S$_{2}$W, neutral sulfur-on-tungsten antisite (S$_\text{W}$) in a sheet, W-rich limit, 36-atom supercell
functional: DFT-PBEsol
defect formation energy: 7.37 eV

Ag (space group #12), neutral vacancy (V$_\text{Ag}$) (site 2 of 2), supercell size: 27 atoms, reference: pure elements
functional: DFT (LDA)
remark: doubtful: it includes the strain energy of another functional's geometry
defect formation energy: 1.23 eV

BCr, (001) film, t ≈ 7 Å, outermost Cr atoms replaced with V
functional: DFT (LDA)
E$_{vac}$ − E$_{F}$: 4.57 eV

C$_{4}$MoSi$_{3}$(11$\bar{2}$0) surface (space group #156), t$_{film}$ = 7.7 Å
functional: DFT-r2SCAN
E$_{vac}$ − E$_{F}$: 4.72 eV

HfO$_{4}$SSeZr, sheet
functional: HSEsol
calculated E$_{g}$: 1.82 eV

LiZn$_{3}$ (space group #194), neutral zinc-on-lithium antisite (Zn$_\text{Li}$), 24-atom simulation cell
functional: DFT-r2SCAN
remark: doubtful
DOS near E$_{F}$ (about ±0.4 eV): 0.197 states/eV per atom

ordered Sb$_{2}$S$_{0.5}$SeTe$_{1.5}$, arsenic dopant on a selenium site (As$_\text{Se}$) (6-fold site) in a sheet, sublattice concentration 1/4
functional: DFT-PBE
remark: doubtful
E$_{vac}$ − E$_{F}$: 5.11 eV

Ag$_{2}$O$_{3}$ (space group #43)
functional: HSE06@PBE
calculated widest DOS gap near the Fermi level E$_{F}$: 1.839 eV
calculated energy separation between the highest filled and lowest empty states: 1.839 eV

FePt (space group #12), neutral iron vacancy (V$_\text{Fe}$), Fe-rich limit, 32-atom supercell
functional: PET-OMat-S (machine-learned potential)
defect formation energy: 1.29 eV

In$_{5}$IrLa (space group #123), neutral iridium-on-indium antisite (Ir$_\text{In}$) (12-fold site), 28-atom simulation cell
functional: DFT-PBE
average outward breathing displacement of the defect's nearest neighbours: -0.116 Å
maximum host-atom displacement Δr$_{max}$: 0.170 Å

CrSi$_{6}$Ti$_{2}$(001) surface (space group #21), t$_{film}$ = 19.3 Å
functional: DFT-PBEsol
remark: doubtful
calculated E$_{g}$: 0.00 eV

GeBiSbTe4, neutral vacancy on the tellurium sublattice (V_Te) (next to 3 Bi and 3 Ge) in a sheet, 28-atom supercell, elemental reference states
functional: PET-OMAD-S (machine-learned potential)
defect formation energy: 1.44 eV